DFT results

| crystal | space group | case | method | energy to create one chlorine vacancy on a crystal facet [eV] |
|---|---|---|---|---|
| orthorhombic SrCaBN₂Cl | Pnma, orthorhombic | element: Cl | r2SCAN meta-GGA | 4.85 |